Computed values

crystal  case  functional  remark  result
amorphous gallium zinc oxide (Ga:Zn = 2:1 in atomic ratio) with interstitial hydrogen  168-atom sample no. 2, Fermi level at the conduction band minimum, against ½H2  HSE06  a learned potential made the glass; not checked against measurements  formation energy at the most stable site (charge +1) -0.51 eV; formation energy at the most stable site (charge -1, counting only the hydride at -1) 0.22 eV
O vacancy in low-density a-InGaZnO4 (density 5.53 g/cm³)  168-atom sample no. 7, Fermi level at the conduction band minimum, against ½O2  DD-PBE0  a learned potential made the glass; not checked against measurements  formation energy at the most stable site (charge +2) 3.33 eV
an O vacancy in amorphous In-Ga-Zn oxide (In:Ga:Zn = 10:1:1)  177-atom sample no. 5, Fermi level at the conduction band minimum, against ½O2  HSE06 (relaxed in HSE06)  a learned potential made the glass; not checked against measurements  formation energy at the most stable site (charge +2) 1.25 eV; formation energy at the most stable site (charge 0) 1.88 eV
an O vacancy in amorphous In-Zn oxide (In:Zn = 5:1)  174-atom sample no. 6, Fermi level at the conduction band minimum, against ½O2  HISS  a learned potential made the glass; not checked against measurements  formation energy at the most stable site (charge +2) 2.07 eV; formation energy at the most stable site (charge 0) 3.24 eV
O-vacancy defect in a-In-Ga-Zn-O of metal composition In:Ga:Zn = 1:1:2 (atomic)  162-atom sample no. 7, Fermi level at the conduction band minimum, against ½O2  HISS  a learned potential made the glass; not checked against measurements  formation energy at the most stable site (charge +2) 3.41 eV; formation energy at the most stable site (charge 0) 3.10 eV
interstitial hydrogen in amorphous indium gallium zinc oxide (In:Ga:Zn = 5:1:3)  168-atom sample no. 2, Fermi level at the conduction band minimum, against ½H2  HSE06 (relaxed in HSE06)  a learned potential made the glass; not checked against measurements; includes a lasting rearrangement of the glass  formation energy at the most stable site (charge -1, as a hydroxyl beside two trapped electrons) -0.01 eV
O-vacancy defect in a-In-Ga-Zn-O of metal composition In:Ga:Zn = 1:3:2 (atomic)  168-atom sample no. 4, Fermi level at the conduction band minimum, against ½O2  HSE06 (relaxed in HSE06)  a learned potential made the glass; not checked against measurements; corrected for the glass's own relaxation  formation energy at the most stable site (charge +2) 2.59 eV; formation energy at the most stable site (charge 0) 2.26 eV
interstitial hydrogen in amorphous indium gallium zinc oxide (In:Ga:Zn = 3:1:1)  168-atom sample no. 1, Fermi level at the conduction band minimum, against ½H2  r2SCAN  a learned potential made the glass; not checked against measurements  formation energy at the most stable site (charge +1) -1.41 eV; formation energy at the most stable site (charge -1, counting only the hydride at -1) 1.08 eV
interstitial H in amorphous Ga-Zn oxide (Ga:Zn = 1:1)  162-atom sample no. 2, Fermi level at the conduction band minimum, against ½H2  r2SCAN  a learned potential made the glass; not checked against measurements; corrected for the glass's own relaxation  formation energy at the most stable site (charge +1) -0.64 eV
interstitial H in amorphous In-Ga-Zn oxide (In:Ga:Zn = 1:4:1)  174-atom sample no. 4, Fermi level at the conduction band minimum, against ½H2  HSE06 (relaxed in HSE06)  a learned potential made the glass; not checked against measurements  formation energy at the most stable site (charge +1) -0.92 eV; formation energy at the most stable site (charge -1, counting only the hydride at -1) 0.68 eV; formation energy at the most stable site (charge -1, as a hydroxyl beside two trapped electrons) -0.31 eV
amorphous indium zinc oxide (In:Zn = 2:1 in atomic ratio) with interstitial hydrogen  mean over samples, Fermi level at the conduction band minimum, against ½H2  HSE06 (relaxed in HSE06)  a learned potential made the glass; not checked against measurements  formation energy at the most stable site (charge +1) -1.53 eV; formation energy at the most stable site (charge -1, counting only the hydride at -1) 0.87 eV
an O vacancy in amorphous In2O3  180-atom sample no. 6, Fermi level at the conduction band minimum, against ½O2  r2SCAN  a learned potential made the glass; not checked against measurements; corrected for the glass's own relaxation  formation energy at the most stable site (charge +2) 1.22 eV